Simulation summary

With LAK + defect scattering theory, we obtain for the Pt vacancy in Pt2Al3 in P-3m1 (remark: not checked against measurements; spin-orbit coupling would change it) a residual resistivity in the dilute limit (averaged over directions) of 14.4 μΩ cm per at.%.
Calculations on polar o-HfO2 co-doped with cation-site La (12.5%) and anion-site F (6.25%) (stress-free, one quasi-random Hf28La4O60F4 cell, uniform polarization reversal with the polar and spacer layers swapping roles) with DFT-r2SCAN (remark: not checked against measurements) yield an energy of the reversed state relative to the start, with the dopants left in place of 66.8 meV per formula unit and a spontaneous polarization (half the charge switched along c) of 41.9 μC/cm².